Task: estimate the DFT-r2SCAN result for monoclinic La<sub>2</sub>Rh<sub>3</sub>Ga<sub>9</sub> (C2/c).
Answer: B<sub>0</sub> 116 GPa

Task: estimate the DD-r2SCANH with spin-orbit coupling result for orthorhombic Ca<sub>2</sub>ZrO<sub>4</sub> (Pbca).
Answer: calculated energy gap 6.80 eV

Q: What does PBE0 give for trigonal Sr<sub>3</sub>Mg<sub>8</sub>Sc(PO<sub>4</sub>)<sub>8</sub> (P3)?
A: The ΔH<sub>f</sub> is -2.81 eV atom⁻¹.

Task: estimate the DFT-r2SCAN result for the (10-3) surface of Zr9C4O2 (C2/m).
Answer: surface formation energy 1.72 J m-2

Q: What does DFT-r2SCAN give for the (113) tetragonal Pt<sub>5</sub>SnSi surface (P4/mmm)?
A: The surface formation energy is 1.68 J m-2.

Q: What does DFT-r2SCAN give for tetragonal PbSnTe<sub>2</sub> (P4/mmm)?
A: The average volume per atom is 33.7 Å3/atom.

Q: What does DFT-r2SCAN give for YMgFe4 (F-43m)?
A: The B<sub>0</sub> is 95 GPa.

Q: What does DFT-r2SCAN give for triclinic HfWO<sub>4</sub> (P-1)?
A: The calculated energy gap is 0.71 eV.

Q: What does DFT-r2SCAN give for the (10-12) surface of Zr3C2N (P-3m1)?
A: The r2SCAN E<sub>ads</sub>(H<sub>2</sub>O, molecular) is -0.75 eV.

Task: estimate the r2SCAN+rVV10 result for the (100) simple cubic BaBiO<sub>3</sub> surface.
Answer: surface formation energy 0.85 J m-2

Task: estimate the DFT-r2SCAN result for the (11-20) trigonal Co<sub>2</sub>Ga<sub>3</sub> surface (P-3m1).
Answer: WF 4.53 eV

Q: What does DFT-r2SCAN give for monoclinic Sc<sub>3</sub>PtGe<sub>3</sub> (C2/m)?
A: The crystal density is 7.04 g/cc, the formation energy ΔE<sub>cp</sub> relative to the most competing phases is 20 meV per atom, the E<sub>coh</sub> is 5.18 eV atom⁻¹ and the N(E<sub>F</sub>) is 0.42 per eV per atom.

Q: What does r2SCAN+rVV10 give for the (023) surface of Zr4GaC2 (Cmcm)?
A: The surface formation energy is 2.19 J m-2.

Task: estimate the DFT-HSE06 result for tetragonal SnGeO<sub>4</sub> (P-42<sub>1</sub>m).
Answer: average volume per atom 10.6 Å3/atom

Task: estimate the r2SCAN+rVV10 result for the (0001) trigonal Pb<sub>2</sub>Sb<sub>2</sub>Te<sub>5</sub> surface (P-3m1).
Answer: ionization energy 5.35 eV

Task: estimate the the study of adsorption in HSE06+D4 (starting from r2SCAN's structures) result for the (10-10) surface of Ca5Ni9As7 (P-6) (remark: on one of two sides that nearly tie).
Answer: E<sub>ads</sub> of CO (HSE06+D4) -1.35 eV and E<sub>ads</sub>(H) − E<sub>ads</sub>(CO) (HSE06+D4) 0.72 eV